Calculated properties

According to r2SCAN+rVV10, a single quintuple layer of GaInSe3 in the α-In2Se3 type with Se-Ga-Se-In-Se atomic sheets from the bottom (polar phase with the 4-coordinated metal on the bottom, coherent switching at fixed cell from the state with the 4-fold metal below and 6-fold above, s: path length over all atoms) (remark: not checked against measurements) has a height of the middle anion above the metals' mean at s = 0.33 Å of 0.29 angstrom, a height of the middle anion above the metals' mean at s = 0.67 Å of 0.27 angstrom, a height of the middle anion above the metals' mean at s = 1 Å of 0.22 angstrom, a height of the middle anion above the metals' mean at s = 1.34 Å of 0.16 angstrom, a height of the middle anion above the metals' mean at s = 1.68 Å of 0.09 angstrom and a height of the middle anion above the metals' mean at s = 1.97 Å of 0.03 angstrom.